Calculations on Ta3Ti3WCo5 (Imm2) with PBEsol+DMFT yield a calculated band gap of 0.00 eV. With PET-OMat-S (machine-learned potential), we obtain for neutral H at an interstitial site (H_i) in Ta5Ru6Cu (Immm) (24-site supercell, all Δμ = 0 relative to the elemental phases) a formation energy of 0.62 eV. With r²SCAN+D3(BJ), we obtain for a Hg dopant on a Cd site (Hg_Cd) (site 1 of 3) in Cd6S5Se (P-4m2) (substitution level 1/12) (remark: doubtful: it includes the strain energy of another functional's geometry) a substitution energy of 1.19 eV. With HSE06, we obtain for SrO3 (100) (Aea2) (film 11.7 angstroms in thickness) an ionization potential of 5.14 eV. With rVV10, we obtain for a neutral Se vacancy (site 5 of 7) in SnPt3SSe7 (P3m1) (48-atom cell, from the pure elements) a formation energy of 1.91 eV. Calculations on Fe7Co5PdNi (P4mm) with MACE-MPA-0 (machine-learned potential) yield an elastic constant C44 of 123.8 GPa and a Poisson's ratio (Hill average) of 0.321. With r²SCAN-L, we obtain for the (10-10) surface of Ag5Al (P-62m) (8.6 Å film) (remark: doubtful) a density of states within about 0.2 eV of the Fermi level of 0.387 states/eV per atom. Calculations on a Si dopant on a Cu site (Si_Cu) in kusachiite (Bi2CuO4) (substitution level 1/4) with PBEsol (remark: not the ground state) yield a calculated gap between filled and empty levels of 0.027 eV. With r²SCAN, we obtain for the (010) surface of NaO3 (Imm2) (13.5 Å film) a mean distance to the nearest neighbour of 1.584 Å, a distance between the film's outermost nuclei of 13.03 Å and a shortest distance between two atoms of 1.311 Å. With PET-OMAD-S+D3(BJ) (machine-learned potential), we obtain for Na substituting for K in Rb3KAg2Sb2 (Pm) (1 in 4) a substitution energy of 0.31 eV. Calculations on TiNi3 (P63/mmc) with LDA (remark: doubtful: it includes the strain energy of another functional's geometry) yield an energy of mixing from Ti and Ni in the P63/mmc structure of -554.6 meV/atom. Calculations on a Pb dopant on a Ga site (Pb_Ga) in HfZn3Ga3 (R-3m) (substitution level 1/12) with r²SCAN+SOC (remark: doubtful: it includes the strain energy of another functional's geometry) yield a substitution energy of 0.97 eV. With r²SCAN, we obtain for GdCo2B2C (100) (I4/mmm) (film 3.5 angstroms in thickness) (remark: doubtful: it includes the strain energy of another functional's geometry) a surface energy of 2.32 J/m2. With BEEF-vdW, we obtain for a N dopant on a S site (N_S) (site 8 of 8) in ordered Hf0.5Zr0.25Ti0.25S2 (P1) (substitution level 1/16) a calculated widest gap near the Fermi level of 0.394 eV and a calculated gap between filled and empty levels of 0.000 eV. With N12-SX, we obtain for ordered HgS0.5Te0.5 (110) (I-42d) (film 4.4 angstroms in thickness) a calculated smallest direct gap of 1.988 eV. With SevenNet-l3i5 (machine-learned potential), we obtain for CsLiCdO2 (C2/m) a volume of 18.4 Å³/atom. With HISS, we obtain for the (11-20) surface of CoCu6Al (R-3m) (6.0 Å film) a calculated band gap of 0.00 eV. With MACE-MPA-0 (machine-learned potential), we obtain for neutral O at an interstitial site (O_i) in Ti3CS (Cmcm) (30-site supercell, all Δμ = 0 relative to the elemental phases) a formation energy of -3.15 eV. With r²SCAN+D3(BJ), we obtain for a neutral S-on-Se antisite (site 2 of 7) in Ti2Pt2SSe7 (P3m1) (36-atom cell, from the pure elements) a formation energy of -0.32 eV. Calculations on Zn substituting for Mg in MgYIn (P-62m) (11.1% Zn) with PBEsol yield a density of states within about 0.4 eV of the Fermi level of 0.339 states/eV per atom. With LDA, we obtain for a neutral Si vacancy defect (Vac_Si) (site 6 of 8) in GeSi4C2 (Cm) (42-site supercell, all Δμ = 0 relative to the elemental phases) (remark: doubtful: it includes the strain energy of another functional's geometry) a formation energy of -0.47 eV. With PBEsol, we obtain for CaZn (11-20) (R-3m) (film 4.3 angstroms in thickness) a surface energy of 0.77 J/m2. With r²SCAN, we obtain for a substitutional La dopant (La_Nb) in Nb (Im-3m) (substitution level 1/32) a density of states within about 0.4 eV of the Fermi level of 1.340 states/eV per atom. Calculations on the (100) surface of Pb3SSeTe (C2/m) (19.5 Å film) with HISS yield a calculated band gap of 0.99 eV. Calculations on Zn2SiO4 (100) (I-42m) (film 11.8 angstroms in thickness) with r²SCAN yield an electron affinity of 5.14 eV. With PBEsol, we obtain for a Ge dopant on a Sn site (Ge_Sn) in Y3RhPd2Sn3 (P31m) (substitution level 1/9) a density of states within about 0.4 eV of the Fermi level of 0.367 states/eV per atom. With r²SCAN+D3(BJ), we obtain for a Cd dopant on an In site (Cd_In) (site 3 of 5) in In5AlN5As (P1) (substitution level 1/10) a density of states within about 0.4 eV of the Fermi level of 0.056 states/eV per atom. With HSE06, we obtain for the (11-20) surface of Al4NP3 (R3m) (7.4 Å film) a calculated smallest direct gap of 2.515 eV. Calculations on SrAu3 (11-20) (R-3m) (film 9.3 angstroms in thickness) with r²SCAN+SOC (remark: doubtful) yield a work function of 4.24 eV. Calculations on FrK2CrO4 (100) (I-42m) (film 12.7 angstroms in thickness) with HSE06 yield an ionization potential of 4.28 eV. With PET-OMat-S (machine-learned potential), we obtain for Nb2Cr3Mo (R-3m) a volume of 14.9 Å³/atom. Calculations on the (100) surface of FeHgO (C2/m) (4.3 Å film) with PBEsol+DMFT yield a largest lasting moment of a d shell in the paramagnet of 3.531 μB and a largest instantaneous moment of a d shell of 3.634 μB.